At the PET-MAD-S 1.6 (machine-learned potential) level, Ga3Al2P3As2 (#8) shows a G_VRH of 44.89 GPa, an aggregate Young's modulus Y (VRH) of 111.8 GPa, a Poisson's ratio (Hill) of 0.245 and a Vickers hardness (empirical model) of 6.778 GPa.
At the PET-OMat-S (machine-learned potential) level, Sn2Pb6Se5Te2S (#6) shows a G_VRH of 15.38 GPa, an aggregate Young's modulus Y (VRH) of 39.79 GPa, a highest phonon frequency at q = 0 for the cell used in the calculation of 180.9 cm^-1 and an energy relative to the composition-weighted average of Sn2Pb6Se5Te3 and Sn2Pb6Se5S3 in their Pm forms of 9.061 meV per atom.
According to DFT-LDA, HfPtSSe3 (#6) (remark: doubtful) has a G_VRH of 29.60 GPa, an aggregate Young's modulus Y (VRH) of 74.40 GPa and a Poisson's ratio (Hill) of 0.257.
According to PET-MAD-S 1.6 (machine-learned potential), HfScW2V2 (#44) has a G_VRH of 62.92 GPa, an aggregate Young's modulus Y (VRH) of 165.7 GPa, a highest phonon frequency at q = 0 for the cell used in the calculation of 303.9 cm^-1, a Poisson's ratio (Hill) of 0.317, a longitudinal acoustic velocity (polycrystalline average) of 4.608 km/s and a transverse wave speed cT in a polycrystalline solid of 2.386 km/s.
According to PET-OMat-S (machine-learned potential), CoPd2Ni2 (I4mm) has a G_VRH of 74.96 GPa, an aggregate Young's modulus Y (VRH) of 196.9 GPa, a C11 of 299.4 GPa, a C12 of 88.79 GPa, a C13 of 145.5 GPa and a C33 of 228.8 GPa.
At the r2SCAN+rVV10 level, Ca4SnPbO8 (#10) shows a G_VRH of 66.02 GPa, an aggregate Young's modulus Y (VRH) of 169.1 GPa, a highest phonon frequency at q = 0 for the cell used in the calculation of 609.1 cm^-1, an energy relative to the composition-weighted average of Ca2PbO4 and Ca2SnO4 in their Pbam forms of 3.907 meV per atom, a Poisson's ratio (Hill) of 0.281 and a longitudinal acoustic velocity (polycrystalline average) of 6.281 km/s.
At the PET-OMAD-S (machine-learned potential) level, HfMoN2 (#187) shows a G_VRH of 125.2 GPa, an aggregate Young's modulus Y (VRH) of 327.5 GPa, a C11 of 439.1 GPa, a C12 of 194.9 GPa, a C13 of 209.4 GPa and a C33 of 459.1 GPa.
At the GGA-PBE level, Ga2Al2As3Bi (#6) (remark: doubtful) shows a G_VRH of 32.63 GPa, an aggregate Young's modulus Y (VRH) of 81.63 GPa and a Poisson's ratio (Hill) of 0.251.
According to GGA-PBEsol, ordered GaP0.5As0.5 (#31) has a G_VRH of 47.26 GPa, an aggregate Young's modulus Y (VRH) of 117.6 GPa, a Poisson's ratio (Hill) of 0.245, a Vickers hardness (empirical model) of 7.136 GPa, a longitudinal acoustic velocity (polycrystalline average) of 5.409 km/s and a transverse wave speed cT in a polycrystalline solid of 3.145 km/s.
According to PET-OMat-S (machine-learned potential), TaNb3P3N (#6) has a G_VRH of 116.9 GPa, an aggregate Young's modulus Y (VRH) of 295.1 GPa, a highest phonon frequency at q = 0 for the cell used in the calculation of 442.1 cm^-1, an energy relative to the composition-weighted average of TaNb3N4 and TaNb3P4 in their Pmm2 forms of 165 meV per atom, a Poisson's ratio (Hill) of 0.263 and a longitudinal acoustic velocity (polycrystalline average) of 6.784 km/s.
At the PET-OMat-S (machine-learned potential) level, YLuV2O8 (#82) shows a G_VRH of 56.91 GPa, an aggregate Young's modulus Y (VRH) of 150.9 GPa, a highest phonon frequency at q = 0 for the cell used in the calculation of 801.8 cm^-1, an energy relative to the composition-weighted average of LuVO4 and YVO4 in their I41/a forms of 1.903 meV per atom, a Poisson's ratio (Hill) of 0.326 and a longitudinal acoustic velocity (polycrystalline average) of 6.183 km/s.
At the PET-OMat-S (machine-learned potential) level, Ta5Al2C3 (R-3m) shows a G_VRH of 124.5 GPa, an aggregate Young's modulus Y (VRH) of 310.6 GPa, a C11 of 354.6 GPa, a C12 of 111.8 GPa, a C13 of 145.0 GPa and a C33 of 329.2 GPa.
According to SevenNet-0 (machine-learned potential), RhIrO4 (#65) has a G_VRH of 73.00 GPa and an aggregate Young's modulus Y (VRH) of 199.4 GPa.
According to PET-OMAD-S (machine-learned potential), Ga2Al2As3Sb (#25) has a G_VRH of 34.52 GPa, an aggregate Young's modulus Y (VRH) of 87.03 GPa, a Poisson's ratio (Hill) of 0.261, a Vickers hardness (empirical model) of 5.213 GPa, a longitudinal acoustic velocity (polycrystalline average) of 4.800 km/s and a transverse wave speed cT in a polycrystalline solid of 2.731 km/s.
According to PET-OMAD-S (machine-learned potential), YScInN3 (#44) has a G_VRH of 99.44 GPa, an aggregate Young's modulus Y (VRH) of 249.8 GPa, a Poisson's ratio (Hill) of 0.256, a longitudinal acoustic velocity (polycrystalline average) of 6.915 km/s, a transverse wave speed cT in a polycrystalline solid of 3.961 km/s and an elastic Debye temperature θD of 561.6 K.
At the PET-MAD-S 1.6 (machine-learned potential) level, TaNb2Ge6 (#21) shows a G_VRH of 115.9 GPa, an aggregate Young's modulus Y (VRH) of 272.2 GPa, a highest phonon frequency at q = 0 for the cell used in the calculation of 252.9 cm^-1, an energy relative to the composition-weighted average of TaGe2 and NbGe2 in their P6222 forms of 0.066 meV per atom, a Poisson's ratio (Hill) of 0.174 and a longitudinal acoustic velocity (polycrystalline average) of 5.645 km/s.
According to GFN1-xTB (tight binding), InGa5P3As3 (Cm) has a G_VRH of 33.33 GPa, an aggregate Young's modulus Y (VRH) of 85.38 GPa, a Poisson's ratio (Hill) of 0.281 and a Vickers hardness (empirical model) of 5.032 GPa.
According to PET-OMat-S+D3(BJ) (machine-learned potential), W2Se3Te (Pmn21) has a G_VRH of 33.85 GPa and an aggregate Young's modulus Y (VRH) of 83.66 GPa.
According to PET-MAD-S 1.6 (machine-learned potential), ordered Hg0.5Zn0.5S (#156) has a G_VRH of 20.14 GPa, an aggregate Young's modulus Y (VRH) of 54.58 GPa, a C11 of 85.34 GPa, a C12 of 48.03 GPa, a C13 of 45.22 GPa and a C33 of 121.2 GPa.
According to DFT-LDA, AgCrSeTe (#160) has a G_VRH of 23.70 GPa, an aggregate Young's modulus Y (VRH) of 63.63 GPa, a C11 of 82.55 GPa, a C12 of 38.48 GPa, a C13 of 64.57 GPa and a C33 of 168.1 GPa.
At the PET-OMat-S (machine-learned potential) level, AlB3As4 (#215) shows a G_VRH of 74.88 GPa, an aggregate Young's modulus Y (VRH) of 181.2 GPa, an energy relative to the composition-weighted average of BAs and AlAs in their F-43m forms of 203.1 meV per atom, a Poisson's ratio (Hill) of 0.210, a Vickers hardness (empirical model) of 11.31 GPa and a longitudinal acoustic velocity (polycrystalline average) of 6.693 km/s.
At the GGA-PBE level, NaC (#71) shows a G_VRH of 15.20 GPa and an aggregate Young's modulus Y (VRH) of 38.90 GPa.
At the MACE-MPA-0 (machine-learned potential) level, Na2O6IBr (P21) shows a G_VRH of 14.09 GPa, an aggregate Young's modulus Y (VRH) of 34.71 GPa, a highest phonon frequency at q = 0 for the cell used in the calculation of 763.3 cm^-1, an energy relative to the composition-weighted average of NaO3Br and NaO3I in their P213 forms of 2.969 meV per atom, a Poisson's ratio (Hill) of 0.232 and a longitudinal acoustic velocity (polycrystalline average) of 3.377 km/s.
At the PET-OMat-S+D3(BJ) (machine-learned potential) level, Sn2Pt2S7Se (Cm) shows a G_VRH of 22.38 GPa, an aggregate Young's modulus Y (VRH) of 56.02 GPa and a Poisson's ratio (Hill) of 0.252.